r2SCAN shifted to the HSE06 gap run on ordered Cd₀.₅Zn₀.₅O (#115) finished: refractive index in the long-wavelength limit = 2.19, electronic part of the relative permittivity (εel) = 4.79, index of refraction n for 589 nm light = 2.24, birefringence Δn at long wavelengths = 0.001, refractive-index anisotropy at 589 nm = 0.147, threshold energy for direct absorption of 1 per micrometer = 1.45 eV
r2SCAN+rVV10 shifted to the HSE06 gap run on C₁₀H₈BCl₂N₂ (#2) finished: refractive index in the long-wavelength limit = 2.92, electronic part of the relative permittivity (εel) = 8.51, index of refraction n for 589 nm light = 1.43, birefringence Δn at long wavelengths = 1.700, refractive-index anisotropy at 589 nm = 1.008, threshold energy for direct absorption of 1 per micrometer = 0.39 eV
r2SCAN+U shifted to the HSE06 gap run on AcMn2SnO6 (P1) finished: refractive index in the long-wavelength limit = 2.14, electronic part of the relative permittivity (εel) = 4.57, index of refraction n for 589 nm light = 2.28, birefringence Δn at long wavelengths = 0.208, refractive-index anisotropy at 589 nm = 0.345, threshold energy for direct absorption of 1 per micrometer = 2.71 eV
r2SCAN+rVV10 shifted to the HSE06 gap run on At₃FrRb₂ (#164) finished: refractive index in the long-wavelength limit = 1.79, electronic part of the relative permittivity (εel) = 3.20, index of refraction n for 589 nm light = 1.84, birefringence Δn at long wavelengths = 0.005, refractive-index anisotropy at 589 nm = 0.006, Abbe number (νd) = 20
r2SCAN shifted to the HSE06 gap run on O₈Se₂TlY (#164) finished: refractive index in the long-wavelength limit = 1.70, electronic part of the relative permittivity (εel) = 2.87, index of refraction n for 589 nm light = 1.72, birefringence Δn at long wavelengths = 0.030, refractive-index anisotropy at 589 nm = 0.031, Abbe number (νd) = 43
r2SCAN+U+rVV10 shifted to the HSE06 gap run on Br₅CsMnRb₂ (#140) finished: refractive index in the long-wavelength limit = 1.72, electronic part of the relative permittivity (εel) = 2.95, index of refraction n for 589 nm light = 1.75, birefringence Δn at long wavelengths = 0.012, refractive-index anisotropy at 589 nm = 0.013, Abbe number (νd) = 35
r2SCAN shifted to the HSE06 gap run on CrO₆PaPd (#163) finished: refractive index in the long-wavelength limit = 2.74, electronic part of the relative permittivity (εel) = 7.53, index of refraction n for 589 nm light = 3.12, birefringence Δn at long wavelengths = 0.158, refractive-index anisotropy at 589 nm = 0.217, threshold energy for direct absorption of 1 per micrometer = 2.45 eV
r2SCAN shifted to the HSE06 gap run on Na4TiO4 (P-1) finished: refractive index in the long-wavelength limit = 1.67, electronic part of the relative permittivity (εel) = 2.80, index of refraction n for 589 nm light = 1.70, birefringence Δn at long wavelengths = 0.023, refractive-index anisotropy at 589 nm = 0.025, Abbe number (νd) = 34
r2SCAN+rVV10 shifted to the HSE06 gap run on CaGe₃S₄ (#6) finished: refractive index in the long-wavelength limit = 3.37, electronic part of the relative permittivity (εel) = 11.3, index of refraction n for 589 nm light = 3.98, birefringence Δn at long wavelengths = 0.347, refractive-index anisotropy at 589 nm = 1.034, threshold energy for direct absorption of 1 per micrometer = 1.13 eV
r2SCAN+U shifted to the HSE06 gap run on Y2Co2O7 (R-3) finished: refractive index in the long-wavelength limit = 2.79, electronic part of the relative permittivity (εel) = 7.76, index of refraction n for 589 nm light = 3.47, threshold energy for direct absorption of 1 per micrometer = 2.01 eV, theoretical blueshift of the absorption onset from the bandgap = 0.04 eV, threshold energy for direct absorption of 10 per micrometer = 2.36 eV
r2SCAN shifted to the HSE06 gap run on K₃Na₂O₆Tc (#12) finished: refractive index in the long-wavelength limit = 2.13, electronic part of the relative permittivity (εel) = 4.53, index of refraction n for 589 nm light = 2.32, birefringence Δn at long wavelengths = 0.009, refractive-index anisotropy at 589 nm = 0.016, Abbe number (νd) = 6.4
r2SCAN shifted to the HSE06 gap run on Cl₄SY₂ (#15) finished: refractive index in the long-wavelength limit = 2.05, electronic part of the relative permittivity (εel) = 4.19, index of refraction n for 589 nm light = 2.11, birefringence Δn at long wavelengths = 0.064, refractive-index anisotropy at 589 nm = 0.075, Abbe number (νd) = 26